DFT results

Formula; Space group; Method; Calculated direct band gap [eV]
LiMgH3; Pna21; hybrid DFT (HSE06); 5.05